Computed values

Task: estimate the r2SCAN result for tetragonal Ni2Hf2Sc [P4/mbm, #127].
Answer: ωp 2.67 eV, root mean square (RMS) electron velocity on the Fermi surface 2.34 ×10⁵ m/s, product of electrical resistivity ρ and carrier mean free path λ 17.4 ×10⁻¹⁶ Ω m², lowest plasma frequency ωp 2.61 eV, ωp,max 2.78 eV and ρ × λ (best axis) 15.6 ×10⁻¹⁶ Ω m²

Q: What does r2SCAN+U give for CuMg14FeO16 [Pmmm]?
A: The ωp is 1.10 eV, the root mean square (RMS) electron velocity on the Fermi surface is 2.10 ×10⁵ m/s, the product of electrical resistivity ρ and carrier mean free path λ is 95.1 ×10⁻¹⁶ Ω m², the lowest plasma frequency ωp is 0.11 eV, the ωp,max is 1.73 eV and the ρ × λ (best axis) is 41.0 ×10⁻¹⁶ Ω m².

Q: What does r2SCAN give for tetragonal InAg2 [I4/mmm, #139]?
A: The ωp is 8.31 eV, the root mean square (RMS) electron velocity on the Fermi surface is 13.9 ×10⁵ m/s, the product of electrical resistivity ρ and carrier mean free path λ is 10.3 ×10⁻¹⁶ Ω m², the lowest plasma frequency ωp is 8.02 eV, the ωp,max is 8.44 eV and the ρ × λ (best axis) is 9.77 ×10⁻¹⁶ Ω m².

Q: What does r2SCAN give for tetragonal Os2LaSi2 [I4/mmm, #139]?
A: The ωp is 4.23 eV, the root mean square (RMS) electron velocity on the Fermi surface is 5.49 ×10⁵ m/s, the product of electrical resistivity ρ and carrier mean free path λ is 16.2 ×10⁻¹⁶ Ω m², the lowest plasma frequency ωp is 3.42 eV, the ωp,max is 5.49 eV and the ρ × λ (best axis) is 9.98 ×10⁻¹⁶ Ω m².